[r2SCAN with HSE06 band edges] NdGa3(BO3)4 (R32), Nd on Ga's site: zero-phonon line energy E_ZPL for capture of an electron by the defect with charge +1 = 5.52 eV, Franck-Condon shift d_FC for capture of an electron by a center of charge +1 = 1.53 eV, ⟨ħω⟩ (e⁻ capture, initial q = +1) = 81 meV, lower bound on the HR factor for electron capture at charge +1 = 18.9, classical nonradiative multiphonon (NMP) barrier for electron capture in charge state +1 = 2.61 eV, emission maximum assuming radiative electron capture by a center of charge +1 = 4.00 eV
[r2SCAN+rVV10 with HSE06 band edges] CsErZnSe3 (Cmcm), Er vacancy (VEr) (remark: further charges may be stable): zero-phonon line energy E_ZPL for capture of an electron by the defect with charge -2 = 1.43 eV, Franck-Condon shift d_FC for capture of an electron by a center of charge -2 = 0.47 eV, ⟨ħω⟩ (e⁻ capture, initial q = -2) = 17 meV, lower bound on the HR factor for electron capture at charge -2 = 27.1, classical nonradiative multiphonon (NMP) barrier for electron capture in charge state -2 = 0.48 eV, emission maximum assuming radiative electron capture by a center of charge -2 = 0.96 eV
[r2SCAN+rVV10 with HSE06 band edges] tungsten oxide tetrafluoride (I4), H interstitial (H_i) (remark: further charges may be stable): ZPL energy for hole capture by the 0 charge state = 3.93 eV, reorganisation energy λ for hole capture by a centre of charge 0 = 0.93 eV, mean phonon energy E_ph for capture of a hole by the 0 charge state = 93 meV, lower bound to the Huang-Rhys S factor for hole capture at a centre in charge state 0 = 10.0, classical NMP hole-capture barrier (initial charge state 0) = 2.41 eV, peak photon energy emitted if hole capture by the 0 charge state is radiative = 3.00 eV
[r2SCAN with HSE06 band edges] ScTiSbO6 (P-31c), antisite Sb on the Ti sublattice (SbTi) (remark: further charges may be stable): ZPL energy for hole capture by the 0 charge state = 3.84 eV, reorganisation energy λ for hole capture by a centre of charge 0 = 0.84 eV, mean phonon energy E_ph for capture of a hole by the 0 charge state = 77 meV, lower bound to the Huang-Rhys S factor for hole capture at a centre in charge state 0 = 10.9, classical NMP hole-capture barrier (initial charge state 0) = 2.66 eV, peak photon energy emitted if hole capture by the 0 charge state is radiative = 2.99 eV